Th$_2$AsON [#156] | HSE06 | calculated least direct gap 1.73 eV
Ti2V9O12 [C2] | r²SCAN+U (remark: the magnetic order is undecided) | net magnetic moment 0.00 μB per atom
Li$_{10}$Rh$_2$H$_7$ [#164] | r2SCAN | states at Fermi level 0.156 per eV per atom
K$_3$NiPt$_5$ [#164] | r2SCAN | largest atomic moment 1.04 μB | magnetisation 0.00 T | size of the spin polarisation at Fermi level 0.00 %
Co$_6$NiGe [#225], double counting: fixed, bands: r2scan, kelvin: 600 | r²SCAN+DMFT at 600 K with a fixed double counting | magnetic ions' share of the states at the poorer edge of the gap by DMFT, taken as 0 if there is no gap or a wide band sets it 0.00 %
LaIBr$_2$ [#11] | r²SCAN+rVV10 | density 5.31 g/cm³ | cohesive energy 4.29 eV/atom
KSbO3-type La$_3$Ir$_3$O$_{11}$ | r2SCAN (remark: the magnetic order is undecided) | net magnetic moment 0.03 μB per atom
NiPd$_2$Cu$_5$ [#139] | r2SCAN | shear modulus 57 GPa | Young's modulus 155 GPa
Cu$_2$Au$_2$TiO$_4$ [#166] | r²SCAN+U (remark: the magnetic order is undecided) | net magnetic moment 0.00 μB per atom
Mn$_3$N [#182], (10$\bar{1}$1) surface | r2SCAN | surface energy 1.65 J/m²
ScTi$_3$Mn$_4$ [#229], (100) surface | r2SCAN | surface energy 1.47 J/m²
Ca$_4$MgFe$_8$O$_{17}$ [#5] | r²SCAN+U | shear modulus 61 GPa | Young's modulus 160 GPa